Relaxed structures from a DFT study of interstitial K at the Frank partial of vacancy type in Si (Fd-3m)

They can include metastable forms and reference structures, such as a clean host or a free molecule. Learned potentials proposed many of the starting structures, and made any amorphous part.

The defect in the dipole's cell (KSi616, net moment 1 μB), relaxed in r2SCAN:
617
Lattice="21.269 -20.057 -2.2998 19.0102 20.057 1.6686 0 0 15.3992" pbc="T T T"
Si 34.025 -6.049 -0.559
Si 34.036 -3.648 -0.565
Si 29.531 -3.137 -0.64
Si 36.269 -2.785 -0.579
Si 36.237 -0.388 -0.56
Si 29.716 -10.616 -0.45
Si 31.857 -7.08 -0.549
Si 22.998 -13.39 -0.354
Si 23.025 -11.04 -0.365
Si 25.253 -10.174 -0.395
Si 25.281 -7.817 -0.403
Si 20.73 -7.304 -0.365
Si 27.469 -6.823 -0.442
Si 20.725 -4.998 -0.365
Si 27.496 -4.45 -0.45
Si 16.344 -4.171 -0.351
Si 22.925 -4.225 -0.38
Si 18.601 -1.137 -0.387
Si 18.446 -17.276 -0.308
Si 20.718 -16.526 -0.327
Si 20.743 -14.176 -0.33
Si 16.179 -13.321 -0.285
Si 16.197 -10.959 -0.286
Si 18.478 -10.344 -0.325
Si 18.492 -8.026 -0.339
Si 14.02 -6.879 -0.292
Si 14.039 -4.547 -0.332
Si 22.742 -1.946 -0.325
Si 24.84 -1.107 -0.289
Si 24.616 1.158 -0.271
Si 11.761 -9.708 -0.189
Si 11.731 -7.322 -0.159
Si 26.823 1.561 -0.246
Si 7.36 -6.049 -0.079
Si 7.396 -3.634 -0.036
Si 9.666 -2.887 -0.044
Si 0.588 0.392 0.043
Si 2.832 -0.383 0.057
Si 7.322 0.435 0.139
Si 9.554 -0.353 0.243
Si 29.716 0.67 0.923
Si 30.757 -3.885 1.253
Si 13.184 -1.372 1.269
Si 39.725 -0.38 1.324
Si 37.484 0.395 1.324
Si 30.719 -6.34 1.396
Si 32.932 -2.868 1.392
Si 15.462 -1.142 1.421
Si 30.558 2.972 1.394
Si 32.861 3.651 1.395
Si 32.912 6.075 1.416
Si 26.372 -13.272 1.539
Si 26.394 -10.9 1.523
Si 28.579 -9.907 1.48
Si 28.601 -7.523 1.477
Si 24.123 -7.142 1.527
Si 24.137 -4.805 1.534
Si 26.338 -3.845 1.495
Si 19.613 -1.92 1.548
Si 33.064 -0.448 1.534
Si 15.431 1.122 1.521
Si 28.548 7.382 1.484
Si 28.519 9.761 1.521
Si 21.868 -17.289 1.595
Si 24.125 -16.495 1.58
Si 17.329 -14.114 1.628
Si 24.142 -14.135 1.567
Si 19.603 -13.419 1.6
Si 19.626 -11.08 1.594
Si 21.879 -10.317 1.564
Si 15.114 -10.088 1.646
Si 21.895 -7.982 1.554
Si 15.11 -7.745 1.628
Si 17.4 -7.24 1.59
Si 17.422 -4.943 1.575
Si 19.64 -4.226 1.563
Si 12.969 -3.657 1.592
Si 26.149 -1.519 1.593
Si 21.755 -1.146 1.598
Si 17.536 1.948 1.586
Si 23.944 4.2 1.631
Si 26.244 4.604 1.621
Si 26.259 6.932 1.603
Si 21.785 8.042 1.643
Si 21.8 10.36 1.649
Si 24.08 10.986 1.615
Si 24.096 13.346 1.631
Si 12.841 -10.636 1.718
Si 27.548 0.463 1.652
Si 21.684 1.156 1.656
Si 23.822 1.929 1.724
Si 17.358 4.226 1.669
Si 12.776 4.415 1.735
Si 19.557 5.005 1.653
Si 19.548 7.312 1.669
Si 14.992 7.804 1.712
Si 15.024 10.164 1.722
Si 17.252 11.04 1.69
Si 17.282 13.392 1.697
Si 19.537 14.186 1.673
Si 19.567 16.536 1.687
Si 21.841 17.291 1.673
Si 8.414 -6.989 1.83
Si 10.66 -6.366 1.791
Si 10.665 -3.95 1.839
Si 12.804 6.792 1.753
Si 10.566 10.576 1.769
Si 3.98 -3.551 1.922
Si 6.251 -2.802 1.906
Si 10.696 3.139 1.933
Si 6.234 3.653 1.939
Si 6.243 6.044 1.911
Si 8.421 7.04 1.877
Si 6.202 -0.39 2.037
Si 3.967 0.405 1.993
Si 3.999 2.796 1.954
Si 10.568 0.675 2.223
Si 31.282 0.684 2.589
Si 12.607 -0.124 3.135
Si 31.883 -7.075 3.316
Si 34.057 -6.066 3.296
Si 29.696 -4.397 3.266
Si 34.075 -3.674 3.291
Si 36.317 -2.8 3.271
Si 36.5 -0.416 3.301
Si 34.334 0.399 3.319
Si 34.056 2.805 3.298
Si 36.313 3.579 3.288
Si 29.718 -10.609 3.405
Si 27.383 -6.975 3.414
Si 27.379 -4.652 3.419
Si 16.457 -1.904 3.367
K 29.031 -1.533 3.45
Si 14.22 1.579 3.439
Si 29.636 4.038 3.367
Si 29.624 6.441 3.394
Si 31.877 7.037 3.359
Si 18.456 -17.277 3.541
Si 20.721 -16.53 3.526
Si 20.738 -14.184 3.522
Si 22.989 -13.41 3.497
Si 23.004 -11.069 3.487
Si 18.492 -10.331 3.526
Si 25.225 -10.234 3.456
Si 18.505 -8.014 3.512
Si 25.214 -7.902 3.454
Si 20.744 -7.292 3.487
Si 20.741 -4.985 3.483
Si 14.039 -4.548 3.518
Si 16.344 -4.172 3.499
Si 22.945 -4.209 3.467
Si 22.809 -1.925 3.505
Si 18.598 -1.138 3.462
Si 24.933 -1.106 3.534
Si 18.535 1.162 3.515
Si 27.334 3.725 3.55
Si 25.171 7.788 3.534
Si 25.171 10.13 3.532
Si 27.444 10.684 3.464
Si 16.209 -13.3 3.562
Si 16.212 -10.943 3.564
Si 14.021 -6.88 3.558
Si 24.898 1.158 3.634
Si 20.674 1.938 3.569
Si 13.974 3.864 3.634
Si 20.651 4.244 3.572
Si 16.161 4.819 3.604
Si 22.868 4.967 3.56
Si 16.158 7.146 3.628
Si 22.886 7.265 3.564
Si 18.384 7.995 3.599
Si 18.403 10.328 3.609
Si 20.655 11.101 3.58
Si 20.683 13.439 3.592
Si 16.139 14.133 3.627
Si 22.959 14.144 3.564
Si 16.165 16.495 3.63
Si 18.421 17.3 3.616
Si 11.763 -9.708 3.661
Si 11.731 -7.322 3.691
Si 11.668 7.483 3.691
Si 11.707 9.871 3.689
Si 13.882 10.882 3.654
Si 13.911 13.26 3.653
Si 7.359 -6.047 3.771
Si 7.394 -3.632 3.814
Si 9.664 -2.886 3.805
Si 27.187 1.42 3.76
Si 9.562 6.314 3.802
Si 2.832 -0.381 3.908
Si 0.588 0.391 3.896
Si 7.369 2.871 3.868
Si 9.55 3.886 3.852
Si 7.316 0.437 3.987
Si 9.549 -0.352 4.091
Si 31.059 0.556 4.949
Si 13.178 -1.372 5.116
Si 32.946 -2.864 5.204
Si 33.174 -0.412 5.199
Si 39.779 -0.382 5.216
Si 37.562 0.397 5.231
Si 32.948 3.695 5.239
Si 28.58 -9.909 5.343
Si 28.609 -7.528 5.332
Si 30.764 -6.419 5.282
Si 30.807 -4.009 5.276
Si 15.456 -1.14 5.268
Si 30.686 3.002 5.256
Si 32.952 6.104 5.269
Si 28.554 7.38 5.342
Si 24.128 -16.494 5.436
Si 24.143 -14.134 5.421
Si 26.373 -13.272 5.396
Si 19.624 -11.084 5.448
Si 26.395 -10.901 5.38
Si 21.876 -10.322 5.419
Si 21.889 -7.988 5.414
Si 17.401 -7.24 5.44
Si 24.114 -7.155 5.389
Si 17.424 -4.943 5.423
Si 24.123 -4.822 5.387
Si 19.644 -4.225 5.41
Si 26.318 -3.881 5.377
Si 12.967 -3.657 5.441
Si 19.634 -1.92 5.383
Si 21.783 -1.149 5.426
Si 15.424 1.125 5.369
Si 17.529 1.95 5.432
Si 26.266 6.921 5.449
Si 28.521 9.761 5.374
Si 21.872 -17.289 5.451
Si 17.329 -14.117 5.483
Si 19.604 -13.422 5.454
Si 15.115 -10.088 5.496
Si 15.111 -7.746 5.478
Si 26.107 -1.57 5.489
Si 21.726 1.152 5.479
Si 23.877 1.915 5.542
Si 17.356 4.228 5.517
Si 23.95 4.191 5.479
Si 26.25 4.587 5.472
Si 19.555 5.009 5.5
Si 19.545 7.315 5.517
Si 21.782 8.044 5.491
Si 21.798 10.363 5.498
Si 17.25 11.042 5.54
Si 24.078 10.989 5.464
Si 24.094 13.349 5.48
Si 17.282 13.393 5.548
Si 19.537 14.188 5.523
Si 19.57 16.538 5.538
Si 21.842 17.294 5.523
Si 12.841 -10.637 5.569
Si 10.658 -6.366 5.64
Si 12.773 4.416 5.584
Si 12.802 6.792 5.603
Si 14.989 7.805 5.561
Si 15.023 10.164 5.572
Si 10.575 10.579 5.624
Si 8.413 -6.988 5.679
Si 10.663 -3.949 5.688
Si 8.422 7.045 5.73
Si 3.98 -3.547 5.772
Si 6.25 -2.798 5.756
Si 27.729 0.168 5.786
Si 3.967 0.406 5.848
Si 3.999 2.798 5.807
Si 10.693 3.139 5.783
Si 6.235 3.654 5.792
Si 6.243 6.046 5.764
Si 6.202 -0.388 5.888
Si 10.562 0.674 6.071
Si 29.805 -0.638 6.664
Si 12.6 -0.127 6.983
Si 34.046 -6.065 7.144
Si 34.063 -3.664 7.13
Si 29.58 -3.128 7.083
Si 36.302 -2.795 7.117
Si 36.411 -0.401 7.134
Si 34.208 0.416 7.139
Si 36.326 3.575 7.143
Si 31.889 -7.126 7.206
Si 16.461 -1.902 7.206
Si 34.062 2.832 7.162
Si 29.642 4.019 7.201
Si 29.628 6.427 7.244
Si 31.879 7.033 7.209
Si 23 -13.389 7.349
Si 23.027 -11.039 7.339
Si 29.717 -10.621 7.265
Si 25.255 -10.172 7.307
Si 25.286 -7.814 7.303
Si 20.731 -7.302 7.341
Si 27.476 -6.817 7.263
Si 20.728 -4.995 7.334
Si 27.516 -4.438 7.276
Si 16.344 -4.17 7.346
Si 22.93 -4.223 7.319
Si 18.604 -1.138 7.295
Si 18.55 1.162 7.347
Si 14.207 1.579 7.283
Si 27.443 10.684 7.314
Si 18.452 -17.276 7.399
Si 20.722 -16.524 7.379
Si 20.745 -14.175 7.376
Si 16.188 -13.32 7.414
Si 16.199 -10.958 7.415
Si 18.48 -10.343 7.377
Si 18.494 -8.025 7.364
Si 14.02 -6.88 7.407
Si 14.038 -4.547 7.367
Si 22.77 -1.94 7.361
Si 24.882 -1.12 7.411
Si 20.693 1.936 7.391
Si 27.335 3.696 7.389
Si 20.65 4.243 7.416
Si 22.866 4.965 7.402
Si 22.886 7.264 7.407
Si 25.172 7.785 7.376
Si 18.38 7.998 7.446
Si 25.17 10.128 7.378
Si 20.653 11.104 7.428
Si 20.682 13.442 7.442
Si 22.958 14.149 7.413
Si 11.761 -9.709 7.51
Si 11.73 -7.322 7.54
Si 24.85 1.149 7.497
Si 13.972 3.865 7.482
Si 16.158 4.821 7.451
Si 16.155 7.147 7.477
Si 11.669 7.48 7.544
Si 11.709 9.867 7.548
Si 18.401 10.33 7.459
Si 13.887 10.874 7.51
Si 13.92 13.248 7.517
Si 16.146 14.126 7.487
Si 16.177 16.487 7.493
Si 18.432 17.299 7.475
Si 7.357 -6.04 7.617
Si 7.393 -3.628 7.662
Si 9.664 -2.884 7.655
Si 27.129 1.398 7.661
Si 7.369 2.87 7.721
Si 9.551 3.884 7.703
Si 9.562 6.313 7.655
Si 2.852 -0.382 7.777
Si 0.618 0.393 7.777
Si 7.314 0.436 7.841
Si 9.549 -0.35 7.944
Si 30.761 0.381 8.728
Si 30.739 -3.884 9.016
Si 32.92 -2.862 9.041
Si 13.186 -1.372 8.964
Si 32.99 -0.421 8.966
Si 30.722 -6.326 9.084
Si 15.465 -1.14 9.112
Si 39.738 -0.382 9.06
Si 37.502 0.395 9.067
Si 30.628 2.924 9.075
Si 32.899 3.662 9.092
Si 32.923 6.082 9.123
Si 26.372 -13.263 9.244
Si 26.398 -10.887 9.228
Si 28.579 -9.89 9.189
Si 28.617 -7.499 9.179
Si 24.122 -7.144 9.233
Si 24.122 -4.816 9.236
Si 26.311 -3.865 9.213
Si 19.604 -1.924 9.232
Si 15.42 1.125 9.203
Si 28.551 7.372 9.188
Si 28.519 9.757 9.221
Si 21.867 -17.289 9.303
Si 24.125 -16.493 9.285
Si 17.316 -14.125 9.334
Si 24.144 -14.13 9.272
Si 19.594 -13.426 9.303
Si 19.621 -11.087 9.297
Si 21.876 -10.321 9.267
Si 15.106 -10.096 9.346
Si 21.894 -7.988 9.26
Si 15.104 -7.752 9.328
Si 17.393 -7.245 9.29
Si 17.416 -4.948 9.272
Si 19.634 -4.23 9.26
Si 12.968 -3.656 9.29
Si 21.744 -1.152 9.274
Si 21.687 1.149 9.325
Si 17.522 1.95 9.258
Si 23.943 4.191 9.323
Si 26.247 4.582 9.307
Si 19.551 5.01 9.343
Si 26.262 6.917 9.29
Si 21.778 8.048 9.333
Si 21.796 10.366 9.344
Si 24.075 10.995 9.307
Si 24.093 13.353 9.327
Si 12.832 -10.643 9.419
Si 26.072 -1.574 9.35
Si 23.828 1.918 9.392
Si 17.354 4.228 9.362
Si 12.776 4.414 9.436
Si 19.542 7.316 9.362
Si 14.992 7.801 9.416
Si 15.027 10.16 9.428
Si 17.253 11.038 9.395
Si 17.287 13.389 9.407
Si 19.541 14.185 9.378
Si 19.574 16.535 9.395
Si 21.846 17.292 9.379
Si 8.411 -6.98 9.523
Si 10.658 -6.364 9.489
Si 10.665 -3.947 9.537
Si 12.805 6.79 9.457
Si 10.58 10.545 9.498
Si 3.981 -3.55 9.627
Si 6.252 -2.8 9.61
Si 27.686 0.134 9.641
Si 10.696 3.138 9.634
Si 6.236 3.652 9.646
Si 6.243 6.042 9.619
Si 8.422 7.037 9.585
Si 6.207 -0.39 9.748
Si 3.973 0.405 9.713
Si 4.001 2.796 9.661
Si 10.572 0.674 9.922
Si 29.719 -0.652 10.594
Si 12.614 -0.125 10.833
Si 29.59 -3.13 10.928
Si 34.068 0.406 10.946
Si 31.858 -7.054 11.011
Si 34.034 -6.046 10.988
Si 34.041 -3.648 10.978
Si 36.279 -2.787 10.964
Si 36.311 -0.392 10.957
Si 34.025 2.824 11.012
Si 36.299 3.567 10.993
Si 29.616 3.983 11.043
Si 29.718 -10.606 11.106
Si 25.289 -7.804 11.15
Si 27.479 -6.797 11.111
Si 27.511 -4.415 11.115
Si 16.456 -1.905 11.06
Si 14.229 1.578 11.136
Si 29.615 6.408 11.087
Si 31.863 7.025 11.061
Si 18.431 -17.279 11.248
Si 20.709 -16.528 11.226
Si 20.738 -14.177 11.224
Si 22.996 -13.388 11.198
Si 23.027 -11.036 11.187
Si 18.476 -10.347 11.226
Si 25.256 -10.165 11.156
Si 18.492 -8.028 11.212
Si 20.731 -7.305 11.187
Si 20.723 -4.999 11.182
Si 14.036 -4.549 11.217
Si 16.341 -4.172 11.196
Si 22.921 -4.222 11.167
Si 22.726 -1.944 11.208
Si 18.597 -1.139 11.153
Si 24.825 -1.117 11.246
Si 18.503 1.16 11.186
Si 20.632 1.939 11.219
Si 27.306 3.7 11.235
Si 22.855 4.974 11.243
Si 22.877 7.272 11.25
Si 25.161 7.801 11.209
Si 25.166 10.14 11.218
Si 27.439 10.697 11.153
Si 16.177 -13.326 11.265
Si 16.194 -10.963 11.265
Si 14.017 -6.881 11.257
Si 24.793 1.149 11.337
Si 13.977 3.861 11.333
Si 20.641 4.246 11.26
Si 16.163 4.816 11.303
Si 16.161 7.142 11.33
Si 18.385 7.993 11.299
Si 18.404 10.326 11.313
Si 20.656 11.1 11.281
Si 20.684 13.438 11.296
Si 16.142 14.132 11.337
Si 22.96 14.145 11.266
Si 16.164 16.495 11.342
Si 18.422 17.298 11.325
Si 11.756 -9.707 11.359
Si 11.728 -7.322 11.389
Si 11.675 7.469 11.404
Si 11.717 9.852 11.412
Si 13.886 10.878 11.361
Si 13.915 13.257 11.366
Si 7.36 -6.047 11.47
Si 7.396 -3.633 11.514
Si 9.667 -2.886 11.505
Si 27.063 1.408 11.476
Si 9.566 6.309 11.508
Si 2.826 -0.383 11.627
Si 0.577 0.391 11.626
Si 7.373 2.868 11.572
Si 9.554 3.882 11.555
Si 7.327 0.435 11.692
Si 9.559 -0.353 11.794
Si 30.694 0.387 12.609
Si 13.187 -1.371 12.817
Si 32.921 -0.416 12.85
Si 30.717 -6.323 12.935
Si 30.727 -3.886 12.871
Si 32.9 -2.858 12.905
Si 39.677 -0.379 12.906
Si 37.411 0.392 12.914
Si 30.592 2.925 12.941
Si 32.87 3.656 12.945
Si 28.579 -9.889 13.033
Si 28.615 -7.499 13.023
Si 15.465 -1.141 12.968
Si 32.909 6.076 12.976
Si 28.536 7.401 13.015
Si 21.867 -17.288 13.145
Si 24.125 -16.492 13.13
Si 24.144 -14.129 13.118
Si 26.372 -13.262 13.09
Si 19.619 -11.089 13.145
Si 26.398 -10.886 13.074
Si 21.874 -10.321 13.115
Si 21.893 -7.989 13.107
Si 17.393 -7.245 13.138
Si 24.119 -7.143 13.079
Si 17.416 -4.948 13.122
Si 24.117 -4.815 13.083
Si 19.633 -4.231 13.111
Si 26.3 -3.855 13.054
Si 12.969 -3.656 13.141
Si 19.604 -1.925 13.091
Si 21.743 -1.15 13.139
Si 15.433 1.124 13.068
Si 17.539 1.947 13.131
Si 26.22 4.631 13.131
Si 26.245 6.953 13.122
Si 28.512 9.774 13.055
Si 17.311 -14.129 13.184
Si 19.59 -13.428 13.152
Si 15.105 -10.094 13.195
Si 15.105 -7.751 13.176
Si 26.015 -1.566 13.176
Si 21.603 1.148 13.15
Si 23.716 1.94 13.186
Si 17.358 4.225 13.216
Si 23.924 4.207 13.167
Si 19.556 5.005 13.198
Si 19.547 7.311 13.216
Si 21.784 8.042 13.189
Si 21.8 10.36 13.197
Si 17.253 11.041 13.245
Si 24.08 10.987 13.161
Si 24.096 13.346 13.18
Si 19.537 14.186 13.229
Si 19.566 16.536 13.246
Si 21.84 17.292 13.229
Si 12.831 -10.641 13.267
Si 10.659 -6.366 13.34
Si 12.781 4.405 13.288
Si 12.812 6.779 13.31
Si 14.995 7.801 13.266
Si 15.027 10.162 13.278
Si 10.566 10.592 13.326
Si 17.282 13.394 13.257
Si 8.414 -6.989 13.378
Si 10.666 -3.949 13.388
Si 27.58 0.17 13.445
Si 8.423 7.046 13.43
Si 3.982 -3.553 13.473
Si 6.252 -2.802 13.457
Si 3.976 0.405 13.549
Si 4.002 2.798 13.507
Si 10.699 3.134 13.484
Si 6.237 3.656 13.492
Si 6.245 6.049 13.465
Si 6.209 -0.392 13.59
Si 10.573 0.672 13.774
Si 29.569 -0.673 14.389
Si 12.612 -0.126 14.686
Si 36.29 3.562 14.846
Si 16.458 -1.902 14.915
Si 33.96 0.418 14.868
Si 34.006 2.83 14.868
Si 29.602 4.06 14.89
Si 29.589 6.456 14.911
Si 31.851 7.03 14.909
Si 14.227 1.575 14.99
Si 27.285 3.802 15.049
Si 27.443 10.684 15.01
Si 18.538 1.163 15.063
Si 20.678 1.937 15.113
Si 20.648 4.243 15.119
Si 22.862 4.969 15.106
Si 22.884 7.267 15.11
Si 25.17 7.788 15.076
Si 18.387 7.993 15.149
Si 25.17 10.129 15.078
Si 20.658 11.098 15.13
Si 20.685 13.437 15.143
Si 22.961 14.143 15.115
Si 13.979 3.858 15.187
Si 16.165 4.815 15.155
Si 16.162 7.142 15.18
Si 11.671 7.481 15.24
Si 11.707 9.87 15.24
Si 18.405 10.325 15.161
Si 13.88 10.885 15.206
Si 13.902 13.265 15.211
Si 16.13 14.139 15.184
Si 16.149 16.505 15.19
Si 18.409 17.301 15.173
Si 7.372 2.869 15.418
Si 9.553 3.883 15.401
Si 9.565 6.312 15.351
